Simulation summary

We ran r2SCAN on Ag7Zn2InSb2 (Cmmm) and found that its volume-normalised absorption cross-section of a small spherical particle in water over 400–700 nm is 14 μm²/μm³ and its volume-normalised absorption cross-section of a small spherical particle in water over 700–1350 nm is 3.5 μm²/μm³.
We ran r2SCAN on PtPd4Mn (Cmmm, #65) and found that its per-atom electron population of the occupied Mn(3d) states is 5.4, its normalized first moment of the occupied Mn 3d projected density of states about E_F is -2.78 eV, its per-atom electron population of the occupied Pd(4d) states is 9.3, its normalized first moment of the occupied Pd 4d projected density of states about E_F is -2.67 eV, its per-atom electron population of the occupied Pt(5d) states is 9.0 and its normalized first moment of the occupied Pt 5d projected density of states about E_F is -3.08 eV.